[PBEsol] carbon solute at the Σ5 (210)[001] coincidence-site-lattice symmetric tilt boundary in bcc niobium, one solute atom per 0.98 nm² (remark: the same calculation in r2SCAN missed its lab check): lowest segregation energy, referenced to an interstitial site in bulk Nb (negative values favour segregation) = -0.95 eV